* diamond cubic Si, Scᵢ, charge +1, spin 1, about C3v symmetry, nucleus: Si with 4 Si at 2.34 to 2.45 Å and 1 Sc at 2.82 Å, 2.82 Å from the atom with the most spin, mean of 3 alike: PBEsol on HSE06 geometries (remark: the ground state is unsure; the isotropic part lacks core polarization) isotropic part of the ²⁹Si hyperfine tensor -1.32 MHz, axial spin-dipolar term b of the ²⁹Si A-tensor (A∥ = a_iso + 2b) -3.71 MHz